Computed values

- TlSrBr₃ (P2₁/m): r2SCAN+rVV10 dNN(Sr–Br) 2.96 Å, dNN(Tl–Br) 3.21 Å